{"formula": "MnRuBr6", "sg": "C2/m", "case": "-1.6% biaxial strain in the (010) plane", "xc": "DFT-LDA", "density of states within about 0.2 eV of the Fermi energy [states/eV per atom]": 0.846, "spin polarisation near the Fermi level [%]": -9.26, "largest atomic spin magnetic moment [μ_B]": 4.061}